LaZnPb (P63mc) was studied in PBEsol, where its calculated electronic band gap equals 0.00 eV.
Within HSE06, WNiCu₂ (P4mm, #99) is found to have a calculated electronic band gap of 0.00 eV.